Zr6Fe2Ga in Immm
functional: r²SCAN
Ga 4p PDOS per atom integrated over occupied states: 2.6
normalized first moment of the occupied Ga 4p projected density of states about EF: -2.28 eV

Ba3NpTi2O9 in P-3m1
functional: r²SCAN+U
ΔHf: -3.40 eV per atom

Ca3 Ga1 P1 in Pnma, orthorhombic
functional: r²SCAN+rVV10
Ga 4s PDOS per atom integrated over occupied states: 1.7
normalized first moment of the occupied Ga 4s projected density of states about EF: -5.75 eV
Ga 4p PDOS per atom integrated over occupied states: 3.1
normalized first moment of the occupied Ga 4p projected density of states about EF: -0.96 eV
P 3p PDOS per atom integrated over occupied states: 5.0
normalized first moment of the occupied P 3p projected density of states about EF: -2.30 eV

Fr3AmSb2O6 in P-3m1
functional: r²SCAN
Vzz(Sb): -27.9 ×10²¹ V/m²
EFG asymmetry parameter η at the Sb site: 0.00
magnitude of CQ(Sb): 366 MHz
highest ν_NQR(Sb): 110 MHz
Vzz(O): 8.51 ×10²¹ V/m²
EFG asymmetry parameter η at the O site: 0.07